Computed values

Crystal & Symmetry & Case & Theory & Result \\
\hline
GaIn₃B₂Sb₆ & P3m1, no. 156 & - & PET-OMat-S+D3(BJ) (machine-learned potential) & energy of formation 0.3 eV per atom \\
Hf₄AsC₂S & P-6m2, no. 187 & - & MACE-MPA-0 (machine-learned potential) & shear modulus (Hill average) 101.4 GPa; Young's modulus (Hill average) 254.2 GPa; elastic constant C11 304.1 GPa; elastic constant C12 103.9 GPa; elastic constant C13 114.1 GPa; elastic constant C33 275.3 GPa \\
IrRhCdIn & F-43m & - & PBEsol & density of states within about 0.2 eV of the Fermi level 0.339 states/eV per atom; mean Fermi velocity 6.888 10⁵ m/s; shear modulus (Hill average) 70.70 GPa; Young's modulus (Hill average) 188.2 GPa; elastic constant C11 237.0 GPa; elastic constant C12 159.8 GPa \\
MgY2Li & P4mm & - & r2SCAN & resistivity times mean free path, ρλ (in the basal plane) 13.29 10⁻¹⁶ Ω m²; resistivity times mean free path, ρλ (along c) 20.03 10⁻¹⁶ Ω m² \\
Al₂PAsO₈ & Cmmm, no. 65 & +2.4% shear deformation between [001] and [100] & HSE06 & calculated smallest direct gap 4.127 eV; energy relative to the unstrained cell 3.766 meV/atom; shear stress 5.962 GPa \\
WNb2Mo3 & Amm2 & - & HSE12s & calculated band gap 0.0 eV \\
Al₄GaN₂P₃ & I-4m2, no. 119 & under biaxial strain of -3.6% in the (001) plane & r2SCAN & volume 15 Å³ per atom \\
Ti₂SiO & R3m, no. 160 & - & r²SCAN+D3(BJ) & energy of formation -1.5 eV per atom \\